DFT results

According to r2SCAN on HSE06 geometries, the Ga_{Al}–V_{N} center in aluminum nitride (charge 0, spin 1/2, about C1 symmetry, nucleus: Al with 3 N at 1.89 to 1.91 Å, 2.96 Å from the atom with the most spin) has a ²⁷Al quadrupolar coupling constant of 9.61 MHz and a site spin magnetisation (Voronoi-cell integration) of 0.079 electrons.
According to HSE06, the V_{O}–V_{O} center in theta-alumina (charge -1, spin 1/2, on the O site with 3 Al at a mean 1.83 Å and the O site with 3 Al at a mean 1.79 Å, about C1 symmetry, nucleus: Al with 3 O at 1.81 to 1.91 Å, 2.93 Å from the atom with the most spin) has a ²⁷Al quadrupolar coupling constant of -11.6 MHz, an asymmetry parameter of the electric-field-gradient (EFG) tensor of 0.39, a site spin magnetisation (Voronoi-cell integration) of 0.160 electrons, a s-orbital spin population in the atom's PAW sphere of 0.004 electrons, an atomic p spin population ρp (PAW sphere) of 0.036 electrons and a d-orbital spin population in the atom's PAW sphere of 0.018 electrons.